First-principles data

C<sub>4</sub>H<sub>7</sub>ONICl (No. 2); r2SCAN+rVV10; G 5.7 GPa; modulus of elasticity in tension 14.9 GPa; Poisson ratio (ν) 0.30; ρ<sub>calc</sub> 2.35 g cm⁻³; inverse volume compressibility 11.1 GPa; A^U 2.1
FeAgZn<sub>6</sub> (No. 123); r2SCAN; G 38.0 GPa; modulus of elasticity in tension 102 GPa; Poisson ratio (ν) 0.34; ρ<sub>calc</sub> 8.26 g cm⁻³; inverse volume compressibility 109 GPa; A^U 1.3
BaNiIrSi<sub>2</sub> (No. 119); r2SCAN; G 35.7 GPa; modulus of elasticity in tension 92.2 GPa; Poisson ratio (ν) 0.29; ρ<sub>calc</sub> 7.32 g cm⁻³; inverse volume compressibility 71.4 GPa; A^U 1.6
shandite-type Ni<sub>3</sub>Pb<sub>2</sub>Se<sub>2</sub> (No. 166); r2SCAN; G 24.6 GPa; modulus of elasticity in tension 65.7 GPa; Poisson ratio (ν) 0.33; ρ<sub>calc</sub> 9.39 g cm⁻³; inverse volume compressibility 65.8 GPa; A^U 0.83